First-principles data

crystal, system, functional, remark, result
"the asymmetric 30.0° tilt grain boundary about [0001], (1 -2 1 0)/(1 -1 0 0) in hcp Ru", -, DFT (PBEsol), not checked against measurements, γGB 2.17 J m⁻²
amorphous InGaZnO4, "O atom (bonded to 2 In and 1 Ga; 3.01 Å from the defect) at interstitial H (charge -1; as H on metal; nearest metals In at 1.8 Å, Zn at 2.0 Å, Ga at 2.9 Å, Ga at 3.0 Å and Ga at 3.2 Å)", HSE06 on r²SCAN geometries, such values missed their lab check; a learned potential made the glass; usually not the lowest form at this charge; includes a lasting rearrangement of the glass, C_Q (e²qQ/h) of ¹⁷O 5.83 MHz
polar orthorhombic (Pca21) ZrO2 with Ti on 18.8% of the cation sites, "stress-free, one quasi-random Zr26Ti6O64 cell", r²SCAN+rVV10, -, "mean strain-clamped static permittivity, electronic plus ionic 34.8; static dielectric tensor component ε11 at fixed strain, with 1 along the long axis a 25.0; constant-strain static dielectric constant, b-axis component 38.9; ε33^S (static, polar axis c) 40.5"
B20 CoSi, Ga_Co center, r2SCAN meta-GGA, not checked against measurements, "lowest eigenvalue of the elastic dipole tensor (positive for lattice expansion) 10.0 eV; intermediate eigenvalue of the elastic dipole tensor (positive for lattice expansion) 10.0 eV; elastic dipole tensor, max. principal value (> 0 for expansion) 13.9 eV"